clean RuAl(110), surface Al atom (bonded to 6 Ru, and to 2 O of the adsorbate; 0.2 Å above the adsorbate-free surface's top heavy atom) beside reacted O2 (split into 2 × O (on Al and Ru)), surface concentration Γ = 1.00 nm⁻² by r2SCAN+rVV10 (remark: other products may be lower) -> min. Al-Ru bond distance 2.60 angstrom, longest Al–Ru bond 2.69 angstrom, aluminum–oxygen bond distance to the adsorbate 1.80 angstrom